Computed values

Formula; Space group; Theory; Remark; Energy of mixing from BaSc2S2Se2 and SrSc2S2Se2 in the Cccm structure [meV/atom]
BaSrSc4S4Se4; #21; PET-OMAD-S (machine-learned potential); doubtful: the cell and its end members may not have kept one structure; 0.156